crystal	space group	theory	ε′(633 nm)	optical dielectric constant (imaginary part, 633 nm)
LuPdZn	P-62m	r2SCAN	-9.8	12